Simulation summary

Compound & Symmetry & Case & Method & Remark & top zone-centre optical mode [1/cm] & measured \\
\hline
lonsdaleite (C) & P63/mmc & - & DFT-PBEsol & without LO-TO splitting & 1310 & C (diamond, Fd-3m): highest zone-centre phonon 1332 cm⁻¹ (single crystal, T2g, Raman) \\
HfZrAg8 & C2/m & - & DFT-r2SCAN & without LO-TO splitting & 209 & - \\
scheelite-type KTcO4 & - & (001) plane strained biaxially by +1.6% & DFT-PBEsol & without LO-TO splitting & 921 & - \\
LiTaO2 & P63/mmc & - & DFT (LDA) & without LO-TO splitting & 693 & - \\
BaLa2MgS5 & #140 & - & PET-OMat-S (machine-learned potential) & without LO-TO splitting & 427 & - \\
MnFeCo3Pt3 & #99 & - & MACE-MPA-0 (machine-learned potential) & without LO-TO splitting & 238 & - \\
Al2CuAgO4 & P-6m2 & - & MACE-MPA-0 (machine-learned potential) & without LO-TO splitting & 732 & - \\
CdCu2ZnO4 & #65 & - & SevenNet-0 (machine-learned potential) & without LO-TO splitting & 505 & - \\
C7H10O5 & #4 & at a pressure of 0.5 GPa & r2SCAN+D3(BJ) & without LO-TO splitting & 3316 & - \\
ZrNbN & P4/nmm & - & PET-OMat-S (machine-learned potential) & without LO-TO splitting & 514 & - \\
CdCu3O4 & Pm-3n & - & SevenNet-l3i5 (machine-learned potential) & without LO-TO splitting & 471 & - \\
Ag3TaSSe3 & #160 & - & DFT-PBEsol & without LO-TO splitting & 378 & - \\